{"formula": "Hf2Pt12AlGa intermetallic", "sg": "I4/mmm", "xc": "LDA (VWN)", "remark": "doubtful: it includes the strain energy of another functional's geometry", "ΔE_mix vs. P4/mmm HfPt6Ga and P4/mmm HfPt6Al [meV/atom]": 0.604}